Simulation summary

DFT-HSE06 run on 4H-carborundum in P63mc, substitutional oxygen impurity at the carbon site neighboring a vacant silicon site, 4H polytype, charge -1, spin 1/2, on the hexagonal site of C and the quasi-cubic site of Si, about C1 symmetry, nucleus: C with 3 Si at 1.78 to 1.80 Å, 3.33 Å from the atom with the most spin finished: ¹³C hyperfine tensor eigenvalue with the smallest absolute value = 15.6 MHz, intermediate-magnitude principal value of the ¹³C hyperfine tensor = 15.8 MHz, ¹³C hyperfine principal value Azz (largest in magnitude) = 29.2 MHz, core-polarization contribution to the ¹³C isotropic hyperfine coupling constant = -4.57 MHz